First-principles data

r²SCAN+rVV10 gives C20H22N2O10S2Zn (space group C2/m) an electron mass (along b) of 7.6 m_e and an electron mass (at 5° from c) of 12 m_e.